Crystal & Symmetry & System & Functional & Result \\
\hline
tetragonal hafnium iridium nitride (Hf2IrN2) & I4/mmm & (112) slab & DFT-PBEsol & surface energy 2.20 J/m² \\
hexagonal lanthanum palladium arsenide (LaPdAs) & P6_3/mmc & (10-12) slab & DFT-PBEsol & work function 3.44 eV \\
Cu2ZnSnTe3Se & P1 & - & DFT-HSE06 & calculated least direct gap 0.82 eV; density 5.82 g/cm³; energy above competing phases 19 meV/atom \\
(100) tetragonal GeSe12Si2Zn6 surface & I-42m & - & DFT-r2SCAN & surface energy 0.38 J/m² \\